Calculated properties

optB88-vdW//rev-vdW-DF2 run on *MoOCl4 → *MoCl4 + *O on NH*-precovered Mo(110), 5.3 NH* nm⁻², 1.12 nm² cell (remark: the same calculation in rev-vdW-DF2 missed its lab check on clean surfaces' barriers; the layer rearranges into a higher form than its reference, and a lower one may exist) finished: transition-state energy relative to the gas-phase reactant = -5.47 eV, ΔE_TS relative to the clean surface (gas-phase reference for both) = 0.39 eV
RPBE//rev-vdW-DF2 run on reaction Al(CH3CH(CH2)CH3)2(iPr-amd)* → Al(CH3CH(CH2)CH3)(iPr-amd)* + CH3CH(CH2)CH3* on Al/Ni-terminated NiAl(110), iPr-amd: N,N'-diisopropylacetamidinate finished: transition-state energy relative to the gas-phase reactant = 1.90 eV
r²SCAN+rVV10//rev-vdW-DF2 run on reaction Ru(C6H6)(chd)* → Ru(cyclo[CH2CHCHCHCHCH])(C6H6)* + H* on Ru(0001) precovered with 7.5 O per nm², 1.59 nm² cell, chd: 1,3-cyclohexadiene (remark: the same calculation in rev-vdW-DF2 missed its lab check on clean surfaces' barriers; any barrier to entering the layer is left out) finished: transition-state energy relative to the gas-phase reactant = -0.39 eV
r²SCAN+rVV10//rev-vdW-DF2 run on the reaction Al(Me-amd)Cl2* → Al(Me-amd)Cl* + Cl* on Al/Sc-terminated Al3Sc(111), Me-amd: N,N'-dimethylacetamidinate (remark: the same calculation in rev-vdW-DF2 missed its lab check; an earlier saddle may be higher; the top lies below the separated reactants or products) finished: transition-state energy relative to the gas-phase reactant = -1.51 eV
optB88-vdW//rev-vdW-DF2 run on surface reaction AlH(CH3)Cl_ads → AlH(CH3)_ads + Cl_ads on IrAl(110), Al/Ir termination (remark: the same calculation in rev-vdW-DF2 missed its lab check; the top lies below the separated reactants or products) finished: transition-state energy relative to the gas-phase reactant = -2.68 eV
optB88-vdW//rev-vdW-DF2 run on N,N'-dimethylacetamidinate (Me-amd) dissociation Al(Me-amd)(CH3)2* → Al(CH3)2* + Me-amd* on Al/Co-terminated CoAl(110), Me-amd: N,N'-dimethylacetamidinate (remark: the same calculation in rev-vdW-DF2 missed its lab check; the barrier may be far too high, as the path may not begin at the reactant's lowest pose) finished: transition-state energy relative to the gas-phase reactant = -1.51 eV
optB88-vdW//rev-vdW-DF2 run on SiH3I_ads → SiH2I_ads + H_ads step on the Ru/Si-terminated surface of CsCl-type RuSi(110) (remark: the same calculation in rev-vdW-DF2 missed its lab check; it probably has a faster way to split) finished: transition-state energy relative to the gas-phase reactant = -1.29 eV
RPBE//rev-vdW-DF2 run on reaction Ir(C2H4)2(acac)* → Ir(C2H4)(acac)* + C2H4* on Ir(211) precovered with 4.4 Al per nm², 1.82 nm² cell, acac: acetylacetonate (remark: DFT didn't follow the whole path) finished: transition-state energy relative to the gas-phase reactant = -0.28 eV
RPBE//rev-vdW-DF2 run on splitting of (CH3)2NNH2* into N(CH3)2* and NH2* on the (111) face of rhodium with preadsorbed nitrogen at 6.0 × 10¹⁴ cm⁻², 1.01 nm² cell (remark: the layer has a lower arrangement that the search missed; the layer rearranges into a higher form than its reference, and a lower one may exist; any barrier to entering the layer is left out) finished: transition-state energy relative to the gas-phase reactant = 0.46 eV
optB88-vdW//rev-vdW-DF2 run on reaction AlH3(N(CH3)3)* → AlH3* + N(CH3)3* on Al-terminated θ-CuAl2(001) precovered with 2.2 acac per nm², 1.83 nm² cell, acac: acetylacetonate (remark: the same calculation in rev-vdW-DF2 missed its lab check on clean surfaces' barriers; the layer has a lower arrangement that the search missed; the surface itself rearranges; the layer rearranges into a higher form than its reference, and a lower one may exist; only an estimate, as no saddle converged) finished: transition-state energy relative to the gas-phase reactant = -0.48 eV
rev-vdW-DF2 run on RhF6* → RhF5* + F* on H-precovered Al/Rh-terminated RhAl(110) (11.9 H/nm²), 1.01 nm² cell (remark: this method missed its lab check on clean surfaces' barriers; only an estimate, as no saddle converged; a reactant or product has no intact minimum) finished: transition-state energy relative to the gas-phase reactant = -6.70 eV
RPBE//rev-vdW-DF2 run on dissociation of SiI3OC(CH3)(CHC(CH3)(O))* into acac* and SiI3* on Si-terminated NiSi2(111), acac: acetylacetonate (remark: only an estimate, as no saddle converged) finished: transition-state energy relative to the gas-phase reactant = 0.75 eV